Simulation summary

Crystal & Theory & Remark & Ead, free-atom reference (negative for exothermic adsorption) [eV] \\
\hline
isolated Ir adatom on Cu(110) under 1.5% biaxial compressive strain & RPBE & the same calculation in r2SCAN+rVV10 missed its lab check on metal adatoms; the adatom is metastable, as it's lower once it enters or rearranges the surface & -4.818 \\